First-principles data

Hf$_6$CI$_{12}$ (space group R$\bar{3}$) | HSE06 | highest Γ-point phonon frequency without LO–TO splitting (HSE06) 667 cm-1
Ag2MgGeS4 (space group Pc) | HSE06 | highest Γ-point phonon frequency without LO–TO splitting (HSE06) 396 cm-1 | IR intensity of the strongest mode (HSE06) 290 km/mol per formula unit | total IR intensity per unit volume (HSE06) 12.06 km/mol per Å³ | fraction of the total IR intensity in the strongest line (HSE06) 13 %
Bi$_6$MoO$_{12}$ (space group R$\bar{3}$) | HSE06 | highest Γ-point phonon frequency without LO–TO splitting (HSE06) 808 cm-1 | HSE06 differential Raman cross section per unit volume of the most intense peak above 50 cm⁻¹ 1279.0 10⁻⁹ per cm and steradian | HSE06 differential Raman cross section per unit volume summed over all non-LO lines above 50 cm⁻¹ 5726.8 10⁻⁹ per cm and steradian | area of the most intense Raman band as a percentage of the total spectral area (HSE06) 22 % | ω of the strongest Raman mode in HSE06 148 cm-1
Ag$_2$AuTaS$_4$ (space group Pmn2$_1$) | HSE06 (remark: relaxed again to an a axis 8% longer than its try's) | highest Γ-point phonon frequency without LO–TO splitting (HSE06) 442 cm-1
BaNiO2 (space group Cmcm, orthorhombic) | HSE06 | highest Γ-point phonon frequency without LO–TO splitting (HSE06) 610 cm-1
Na$_2$NiHfO$_4$ (space group C2/c) | HSE06 | highest Γ-point phonon frequency without LO–TO splitting (HSE06) 659 cm-1 | HSE06 differential Raman cross section per unit volume of the most intense peak above 50 cm⁻¹ 41.5 10⁻⁹ per cm and steradian | HSE06 differential Raman cross section per unit volume summed over all non-LO lines above 50 cm⁻¹ 107.1 10⁻⁹ per cm and steradian | area of the most intense Raman band as a percentage of the total spectral area (HSE06) 39 % | ω of the strongest Raman mode in HSE06 644 cm-1
BeGeN$_2$ (space group Pna2$_1$) | HSE06 | highest Γ-point phonon frequency without LO–TO splitting (HSE06) 839 cm-1 | IR intensity of the strongest mode (HSE06) 861 km/mol per formula unit | total IR intensity per unit volume (HSE06) 107.26 km/mol per Å³ | fraction of the total IR intensity in the strongest line (HSE06) 22 %
stannous sulfide (space group Pnma) | HSE06+D3 | highest Γ-point phonon frequency without LO–TO splitting (HSE06) 290 cm-1 | fraction of the total IR intensity in the strongest line (HSE06) 37 % | IR intensity of the strongest mode (HSE06) 681 km/mol per formula unit | total IR intensity per unit volume (HSE06) 39.81 km/mol per Å³
BaNi2F6 (space group P-31m) | HSE06 | highest Γ-point phonon frequency without LO–TO splitting (HSE06) 452 cm-1 | IR intensity of the strongest mode (HSE06) 1052 km/mol per formula unit | total IR intensity per unit volume (HSE06) 13.44 km/mol per Å³ | fraction of the total IR intensity in the strongest line (HSE06) 57 % | position of the strongest IR peak (HSE06) 341 cm-1
Sr2HfO4 (space group Pbam) | HSE06 | highest Γ-point phonon frequency without LO–TO splitting (HSE06) 647 cm-1 | IR intensity of the strongest mode (HSE06) 1621 km/mol per formula unit | total IR intensity per unit volume (HSE06) 50.64 km/mol per Å³ | fraction of the total IR intensity in the strongest line (HSE06) 31 % | position of the strongest IR peak (HSE06) 226 cm-1
BaLa$_2$Te$_4$ (space group Fd$\bar{3}$m) | HSE06 | highest Γ-point phonon frequency without LO–TO splitting (HSE06) 150 cm-1 | IR intensity of the strongest mode (HSE06) 1031 km/mol per formula unit | total IR intensity per unit volume (HSE06) 4.25 km/mol per Å³ | fraction of the total IR intensity in the strongest line (HSE06) 75 % | position of the strongest IR peak (HSE06) 101 cm-1
MgGa$_2$SiAs$_4$ (space group I$\bar{4}$2m) | HSE06 | highest Γ-point phonon frequency without LO–TO splitting (HSE06) 394 cm-1 | IR intensity of the strongest mode (HSE06) 476 km/mol per formula unit | total IR intensity per unit volume (HSE06) 10.27 km/mol per Å³ | fraction of the total IR intensity in the strongest line (HSE06) 25 %
La$_3$InO$_6$ (space group Cmc2$_1$) | HSE06 | highest Γ-point phonon frequency without LO–TO splitting (HSE06) 596 cm-1 | IR intensity of the strongest mode (HSE06) 1783 km/mol per formula unit | total IR intensity per unit volume (HSE06) 49.51 km/mol per Å³ | fraction of the total IR intensity in the strongest line (HSE06) 22 % | position of the strongest IR peak (HSE06) 250 cm-1
BaMn$_2$V$_2$O$_8$ (space group R$\bar{3}$) | HSE06 | highest Γ-point phonon frequency without LO–TO splitting (HSE06) 979 cm-1 | IR intensity of the strongest mode (HSE06) 5558 km/mol per formula unit | total IR intensity per unit volume (HSE06) 57.83 km/mol per Å³ | fraction of the total IR intensity in the strongest line (HSE06) 55 % | position of the strongest IR peak (HSE06) 732 cm-1
AgGaGe$_2$P$_4$ (space group I$\bar{4}$2m) | HSE06 | highest Γ-point phonon frequency without LO–TO splitting (HSE06) 399 cm-1 | IR intensity of the strongest mode (HSE06) 735 km/mol per formula unit | total IR intensity per unit volume (HSE06) 12.46 km/mol per Å³ | fraction of the total IR intensity in the strongest line (HSE06) 36 % | position of the strongest IR peak (HSE06) 359 cm-1